Q: What does r2SCAN+U give for Zn2WMoO6 (space group P21/c)?
A: The W–O nearest-neighbor distance is 1.93 Å, the Zn–O nearest-neighbor distance is 1.97 Å and the Mo–O nearest-neighbor distance is 2.10 Å.

Q: What does r2SCAN meta-GGA give for the calcium copper tin arsenide Ca2Cu4SnAs3 (space group P-4m2)?
A: The Cu–As nearest-neighbor distance is 2.35 Å, the Cu–Sn nearest-neighbor distance is 2.60 Å and the Ca–As nearest-neighbor distance is 3.12 Å.